DFT results

Calculations on WMo2 [C2/m] with DFT-r2SCAN yield a V/N of 15.7 Å3/atom.